DFT results

compound; symmetry; functional; remark; result
P63/mmc Zr(10-10) on 4H SiC(11-20); -; r2SCAN+rVV10; this method failed a lab check: work of separation; work of separation 4.22 J m⁻²
Al₀.₀₆₂₅Ga₀.₉₃₇₅As₀.₄₃₇₅Sb₀.₅₆₂₅/In₀.₂₅Ga₀.₇₅As₀.₇₅Sb₀.₂₅ heterojunction, pseudomorphic on InP(001); -; HSE06 with spin–orbit coupling; -; "conduction band offset of In₀.₂₅Ga₀.₇₅As₀.₇₅Sb₀.₂₅ with respect to Al₀.₀₆₂₅Ga₀.₉₃₇₅As₀.₄₃₇₅Sb₀.₅₆₂₅ -0.385 eV; valence band offset of Al₀.₀₆₂₅Ga₀.₉₃₇₅As₀.₄₃₇₅Sb₀.₅₆₂₅ with respect to In₀.₂₅Ga₀.₇₅As₀.₇₅Sb₀.₂₅ 0.142 eV; theoretical band gap Eg of Al₀.₀₆₂₅Ga₀.₉₃₇₅As₀.₄₃₇₅Sb₀.₅₆₂₅ 0.777 eV; theoretical band gap Eg of In₀.₂₅Ga₀.₇₅As₀.₇₅Sb₀.₂₅ 0.534 eV"
Pbam Ru₅Si₃(010)/Pnnm InS(100) contact; -; r2SCAN+rVV10 with HSE06 band edges; this method failed a lab check: a barrier's change between two metals on one substrate; "electron barrier height 0.132 eV; hole barrier height 1.76 eV"
R-3m PtCoO₂(0001) grown on I4/mmm Ca₄Bi₂O(001); -; r2SCAN+rVV10; this method failed a lab check: work of separation; work of separation 2.76 J m⁻²
P4/mbm KAlF4(102) on Pnma SnSe(100); -; r2SCAN+rVV10; -; "work of separation 0.199 J m⁻²; shortest nearest-neighbour distance across the interface 2.67 angstrom; interface dipole (ID) -0.479 eV"
P-3m1 MgCl2(0001) on Pn-3m Cu2O(111); -; r2SCAN+rVV10; -; "work of separation 0.255 J m⁻²; shortest nearest-neighbour distance across the interface 2.86 angstrom; interface dipole (ID) -0.615 eV"
P4/nmm PbClF(001) deposited on P4/nmm BiOI(001); -; r2SCAN+rVV10 with HSE06 band edges; -; "valence band offset of PbClF with respect to BiOI -0.794 eV; conduction band offset of PbClF with respect to BiOI 1.48 eV"
Pnma TiSi(110) grown on Ibam Ba₂ZnBi₂(010); -; r2SCAN+rVV10; this method failed a lab check: work of separation; work of separation 0.936 J m⁻²
ZnSe/InAlP (In content 75%) heterojunction, pseudomorphic on In₀.₇₅Al₀.₂₅P(110); -; HSE06 with spin–orbit coupling; -; "valence band offset of ZnSe with respect to In₀.₇₅Al₀.₂₅P -0.277 eV; theoretical band gap Eg of ZnSe 2.06 eV; theoretical band gap Eg of In₀.₇₅Al₀.₂₅P 1.96 eV"
Pm-3m NbIr₃(100)/Pm-3m KTaO₃(100) contact; -; r2SCAN+rVV10 with HSE06 band edges; this method failed a lab check: a barrier's change between two metals on one substrate; "electron barrier height -0.129 eV; hole barrier height 3.56 eV"
Hf₄Ga₂N; P4/mmm; r2SCAN; -; heat of formation -0.78 eV per atom
Fm-3m NaBr(100) on Immm RbO(001), fit 2; -; r2SCAN+rVV10 with HSE06 band edges; -; "valence band offset of NaBr with respect to RbO -4.71 eV; conduction band offset of NaBr with respect to RbO -2.87 eV"